Computed values

According to DFT (PBE), Ruddlesden-Popper Ba2PbO4 (I4/mmm, no. 139) (remark: doubtful) has a minimum distance from Ba to its nearest neighbors of 2.544 Å and a distance from Ba to its farthest first-shell neighbor of 2.544 Å.
According to DFT (PBEsol), BaS2 (C2/c, no. 15) has a minimum distance from Ba to its nearest neighbors of 3.106 Å and a distance from Ba to its farthest first-shell neighbor of 3.213 Å.
According to DFT (PBE), BaSrGa8 (C2/m) has a minimum distance from Ba to its nearest neighbors of 3.499 Å and a distance from Ba to its farthest first-shell neighbor of 3.572 Å.
At the DFT (PBE) level, Ba4GaTaO8 (C2/m, no. 12) shows a minimum distance from Ba to its nearest neighbors of 2.745 Å and a distance from Ba to its farthest first-shell neighbor of 3.022 Å.
According to DFT (PBEsol), Ba4P2FCl (C2/m) has a minimum distance from Ba to its nearest neighbors of 3.117 Å and a distance from Ba to its farthest first-shell neighbor of 3.265 Å.
According to DFT (PBE), BaLa2TiO6 (R32, no. 155) (at 2 GPa) (remark: doubtful) has a minimum distance from Ba to its nearest neighbors of 2.481 Å and a distance from Ba to its farthest first-shell neighbor of 2.481 Å.
At the DFT (PBE) level, BaNi2As2 (C2/m, no. 12) shows a minimum distance from Ba to its nearest neighbors of 3.438 Å and a distance from Ba to its farthest first-shell neighbor of 4.183 Å.